Computed values

[PBEsol] Sr5O4(100) surface [No. 87], 8.2 Å film (remark: doubtful): electron work function = 1.83 eV
[PET-OMat-S (machine-learned potential)] TaMo3S7Se [No. 156], neutral Se vacancy defect, 48-atom cell, from the pure elements (remark: doubtful: it includes the strain energy of another functional's geometry): ΔEf = 2.59 eV
[TM] NiAu2Zn, (110) surface slab, about 8 Å thick, with Cu for the outermost Au: electron work function = 4.50 eV
[r2SCAN] Mg4CdHg5Te10 [C2]: directionally averaged hole effective mass (harmonic mean) = 0.203 m0, mixing energy relative to Mg2Cd3Te5 and Mg2Hg3Te5 in the I-4m2 structure = 1.127 meV/atom
[r2SCAN] Ti4CrN5 [I4/mmm], (110) surface, 8.4 Å film (remark: not the ground state): density of states within about 0.2 eV of the Fermi energy = 0.341 states/eV per atom, spin polarisation in the vicinity of the Fermi level = -19.23 %, largest atomic spin magnetic moment = 3.043 Bohr magnetons
[PBEsol] ordered Zr2CTe0.5Se0.5(11-20) surface [No. 187], 5.2 Å film: electron work function = 3.80 eV
[PBEsol] Ca3SnPb2Hg3O6Cl6 [No. 8]: directionally averaged hole effective mass (harmonic mean) = 0.988 m0, Hill-averaged shear modulus GH = 17.62 GPa, modulus of elasticity (Hill average) = 47.02 GPa, maximum zone-centre vibrational frequency of the computational cell = 597.7 cm-1, mixing energy relative to CaPbHgO2Cl2 and CaSnHgO2Cl2 in the Cm structure = -3.165 meV/atom, Voigt-Reuss-Hill Poisson ratio ν_VRH = 0.334
[r2SCAN] Pd2Ni(001) surface [No. 139], 16.3 Å film (remark: doubtful: it includes the strain energy of another functional's geometry): specific surface energy = 1.59 J/m²
[r2SCAN+rVV10] RaAl2Te4 [No. 97]: calculated max. energy gap near EF = 1.992 eV, calculated ε(lowest unoccupied) − ε(highest occupied) = 1.992 eV
[HSE06] Ti2GaC MAX phase, Tl incorporated on the Ga sublattice, 1 in 8: substitution energy E_sub = 0.88 eV
[HSE06] Ta4Mo3 [No. 160]: density of states within about 0.2 eV of the Fermi energy = 0.711 states/eV per atom
[r2SCAN] ordered Hf0.375Zr0.625N [No. 2], O incorporated on the N sublattice (site 2 of 4), 1 in 16: density of states within about 0.4 eV of the Fermi energy = 0.302 states/eV per atom
[r2SCAN] Ti2VFe [No. 123]: calculated band gap = 0.00 eV
[HSE06] ordered YHf0.5Zr0.5N2 [No. 10], neutral Y on the Hf site, 32-atom cell, from the pure elements (remark: doubtful: it includes the strain energy of another functional's geometry): ΔEf = 0.04 eV
[HSE06] Ni2Ag2Cu2Al9 [No. 156], neutral Al vacancy defect (site 6 of 9), 45-atom cell: density of states within about 0.4 eV of the Fermi energy = 0.170 states/eV per atom
[HSEsol] HgGa2S2Se2 [No. 5], neutral Ga vacancy defect (site 2 of 2), 35-atom cell (remark: doubtful): calculated max. energy gap near EF = 1.135 eV
[HSE06] TiTaSi, (100) surface slab, about 11 Å thick (on the ordered crystal's own axes), with Zr for the outermost Ti: calculated band gap = 0.00 eV
[PBEsol] Sc2Hf2Zr(10-11) surface [No. 166], 8.2 Å film: calculated band gap = 0.00 eV
[r2SCAN] YIn7 [No. 225], neutral In vacancy defect (next to 10 In and 2 Y), 32-atom cell: density of states within about 0.4 eV of the Fermi energy = 0.478 states/eV per atom
[rev-vdW-DF2] FeCoAl2 [No. 123]: density of states within about 0.4 eV of the Fermi energy = 0.798 states/eV per atom, spin polarisation in the vicinity of the Fermi level = -28.24 %, largest atomic spin magnetic moment = 0.419 Bohr magnetons
[PBEsol] ordered Sn2.5Si0.5N4 [No. 6]: mixing energy relative to Si3N4 and Sn3N4 in the P63/m structure = 67.40 meV/atom
[r2SCAN+D3(BJ)] ZrPtSSe3 [No. 8], isolated sheet, 2 layers: me* = 0.42 m0
[r2SCAN] Sr2AgGa [No. 11], Ba incorporated on the Sr sublattice (next to 4 Ag and 3 Ga), 1 in 16: substitution energy E_sub = 0.05 eV
[r2SCAN] In3Al2N3P2(010) surface [No. 8], 7.2 Å film: ionisation energy = 5.31 eV
[HSE06] Sc2GeS(10-10) surface [No. 166], 6.4 Å film (remark: doubtful: it includes the strain energy of another functional's geometry): specific surface energy = 1.57 J/m²
[LDA] AgAl4 [No. 12]: density of states within about 0.4 eV of the Fermi energy = 0.363 states/eV per atom
[PBEsol] YScPt [P-62m], (10-10) surface, 18.3 Å film: specific surface energy = 1.35 J/m²
[r2SCAN+D4] Fr2Te3 [Cmc21], (110) surface, 6.9 Å film: ionisation energy = 4.07 eV
[MACE-MPA-0 (machine-learned potential)] In2GaAs2Sb [Pmm2], neutral As vacancy (site 1 of 4), 24-atom cell, from the pure elements: ΔEf = 2.08 eV
[r2SCAN] Hf5In(10-10) surface [No. 189], 18.8 Å film: electron work function = 3.18 eV
[HSE06] SrSnTeO6(11-20) surface [No. 149], 8.0 Å film: ionisation energy = 7.88 eV
[HSE06] wurtzite-derived Mg2PN3, Co incorporated on the Mg sublattice, 1 in 12: substitution energy E_sub = 1.58 eV